Simulation summary

## titanium vanadium molybdenum nitride (Ti4V3MoN4) in Pmm2, #25, +3% isotropic strain within the (010) plane
DFT-PBEsol results
a: 4.044 Å
b-axis lattice constant: 4.132 Å
unit-cell edge length c: 8.776 Å
density ρ: 5.620 g/cm^3
mean NN distance: 2.000 Å
shortest N–X distance (X in the first shell): 1.953 Å

## WSiC2 in P3m1, -1.5% uniaxial strain along [11-20], other dimensions held
DFT (r2SCAN) results
near-Fermi-level density of states (DOS, window half-width ≈ 0.4 eV): 0.312 states/eV per atom

## K4ZnP2 in R-3m
HSE06@PBE results
calculated E_g: 1.55 eV

## titanium platinum silicide (TiPtSi4) in Amm2, #38
rSCAN results
near-Fermi-level density of states (DOS, window half-width ≈ 0.2 eV): 0.470 states/eV per atom